* tetragonal TiPtNiZn (I-4m2): PBEsol Fermi-surface average of v_F 1.580 10⁵ m/s, G_H 66.51 GPa, isotropic Young's modulus in the Voigt–Reuss–Hill (VRH) scheme 179.4 GPa, elastic stiffness coefficient c11 227.9 GPa, elastic stiffness coefficient c12 184.8 GPa, elastic stiffness coefficient c13 168.2 GPa